HSE06 predicts that S on As's site next to a vacancy of Ga in zinc-blende GaAs (F-43m) (charge -1, spin 1/2, about Cs symmetry, nucleus: As with 4 Ga at 2.45 to 2.47 Å, 4.16 Å from the atom with the most spin, mean of 2 alike) has an integrated spin magnetization in the atom's Voronoi volume of 0.024 electrons, a Ns↑ − Ns↓ in the atom's PAW sphere of 0.001 electrons and a p-projected spin magnetization within the atom's PAW sphere of 0.015 electrons.